Computed values

1. Ag1 Au4 Mn1 in P4/mmm, No. 123, (1 1 0) facet, t_film = 9.5 Å: HSEsol (remark: not the ground state) DOS near E_F (about ±0.2 eV) 0.316 states/eV per atom, spin polarization near the Fermi level -4.11 %, largest local magnetic moment (spin contribution) 4.614 Bohr magnetons
2. Al3 Co2 Ni2 Pt1 in Cmmm, No. 65, neutral Ni_Pt defect, 32 atoms per supercell: mBEEF DOS near E_F (about ±0.4 eV) 0.803 states/eV per atom
3. pyrite-type GeN2 in Pa-3, (001) surface, 11.7 Å film: r2SCAN conduction band minimum below the vacuum level 3.58 eV
4. CaNi2P4 in Fddd: r2SCAN+rVV10 (remark: doubtful: it includes the strain energy of another functional's geometry) E_f -0.70 eV/atom